{"compound": "BiPSr2Zn", "space_group": "No. 11", "system": "substitutional Li on the Zn site (Li_Zn), in the growth regime where the defect forms most readily", "method": "r2SCAN+rVV10 with HSE06 band edges", "defect formation energy with E_F halfway between the VBM and CBM [eV]": 0.45}
{"compound": "Ti4C3N", "space_group": "Pm-3m", "system": "C and N on each other's sites, charge: 0", "method": "r2SCAN", "total energy change on exchanging the positions of two nearby atoms [eV]": 0.05}
{"compound": "Pd2Sb2Sr", "space_group": "No. 129", "system": "(001) slab, terminated by half a layer of Sr over Pd", "method": "r2SCAN", "workfunction [eV]": 1.89}
{"compound": "orthorhombic BeSiN2", "space_group": "Pna21", "system": "Al on Si's site", "method": "r2SCAN with HSE06 band edges", "remark": "further charges may be stable", "acceptor level (0/-) above E_v [eV]": 0.82, "acceptor level (0/-) below E_c [eV]": 5.68}
{"compound": "spinel CuIn5S8", "system": "(100) slab, terminated by half a layer of Cu over 2 S", "method": "r2SCAN", "mean specific surface energy [J/m²]": 0.31, "mean surface stress (f_xx + f_yy)/2 (tension positive) [N/m]": 0.9}
{"compound": "Nb7Se12", "space_group": "No. 12", "system": "(001) slab, terminated by 3 Se over 3 Nb, 3 Se and Nb", "method": "r2SCAN+rVV10", "sphere-integrated magnetic moment of the topmost niobium atoms [μB]": 0.04}
{"compound": "GaInO4Zn", "space_group": "No. 10", "system": "Zn–vacancy defect pair (Zn_Ga–V_In), ordered mixed crystal", "method": "PBE0", "remark": "Zn_Ga–v_In can rearrange into a lower defect", "complex binding energy for Zn_Ga′ + V_In′′ -> (Zn_Ga-V_In)′′′ (positive means attraction) [eV]": -0.46}
{"compound": "α-AgGaO2", "system": "Ga monovacancy (V_Ga)", "method": "r2SCAN with HSE06 band edges", "number of singly occupied orbitals in the -2 charge state": 1, "number of singly occupied orbitals in the -3 charge state": 0.00}
{"compound": "bulk 2H-MoS2", "system": "Ru interstitial migration, neutral", "method": "RPA+ on r2SCAN's orbitals", "remark": "At the highest saddle the closed shell isn't the lowest electronic state; If the spin changes on the way, to 2 unpaired electrons, the barrier in r2SCAN could be as low as 0.87 eV; If the spin changes on the way, to 2 unpaired electrons, the barrier in HSE06 could be as low as 0.78 eV; r2SCAN's gap at that k-point is only 0.34 eV in one structure, and the RPA is unsure at small gaps; this method missed its lab check", "migration barrier in the (0 0 1) plane [eV]": 1.04}
{"compound": "α-Cr2O4Sr", "method": "r2SCAN+U", "E_f [eV atom⁻¹]": -2.66}
{"compound": "columbite Nb2NiO6", "system": "(100) slab, terminated by O over Nb", "method": "r2SCAN+U", "displacement of surface oxygen atoms away from the middle of the slab [angstrom]": 0.03}
{"compound": "Bi2CuO6Sb", "space_group": "No. 14", "system": "Sb monovacancy (V_Sb), in the growth regime where the defect forms most readily", "method": "r2SCAN with HSE06 band edges", "remark": "further charges may be stable", "defect formation energy with E_F halfway between the VBM and CBM [eV]": 0.09}
{"compound": "alpha-CaF2", "system": "La–O defect pair (La_Ca–O_F)", "method": "HSE06", "complex binding energy for E_F at midgap (positive means attraction) [eV]": 1.22, "complex binding energy for neutral pair from neutral constituents (positive means attraction) [eV]": 5.64}
{"compound": "Sc8Te3", "space_group": "No. 12", "system": "(100) slab, terminated by ScTe (out of ScTe2) over Sc, Sc, Sc, Sc, Sc, Sc, Sc, ScTe, ScTe, Sc, Sc, Sc, Sc, Sc, Sc, Sc, ScTe2 and Te", "method": "r2SCAN", "workfunction [eV]": 3.51}
{"compound": "tetragonal BaO3Ti", "space_group": "No. 99", "system": "substitutional Al on the Ti site (Al_Ti)", "method": "r2SCAN with HSE06 band edges", "remark": "By its imaginary polar vibration the perfect crystal would distort at 0 K, and these numbers are for the undistorted form", "PL FWHM (300 K, electron capture, initial charge 0) [eV]": 0.60}
{"compound": "stannite-type Cu2S4SiZn", "system": "substitutional N on the S site (N_S)", "method": "r2SCAN with HSE06 band edges", "number of singly occupied orbitals in the 0 charge state": 1, "number of singly occupied orbitals in the -1 charge state": 0.00}